MgZn4Se2Te3 (space group R3m); HSE06; formation energy: -0.80 eV/atom
Sr2Pb (space group Fm-3m); LDA (remark: without LO-TO splitting); maximum zone-center phonon frequency (no LO-TO splitting): 112 cm-1
MgOF (space group C2/m); r2SCAN; mean bond length between the Mg site and its 8 nearest neighbours: 2.217 Å
Na2LiSb (space group F-43m); DD-RSH-CAM; calculated Eg (direct): 1.530 eV